| compound | symmetry | case | functional | result |
|---|---|---|---|---|
| Al5TaTi4(1 1 0) surface | P4/mmm, tetragonal | 7.9 Å film | r²SCAN | electronic DOS in a window of about ±0.2 eV centered on the Fermi energy 0.886 states/eV per atom |
| Al3Ag3Co2(0 1 0) surface | Cm, monoclinic | 7.2 Å film | HSE | electronic DOS in a window of about ±0.2 eV centered on the Fermi energy 0.266 states/eV per atom; spin polarization P close to the Fermi level -2.56 %; largest local spin magnetic moment μ_spin 1.990 Bohr magnetons |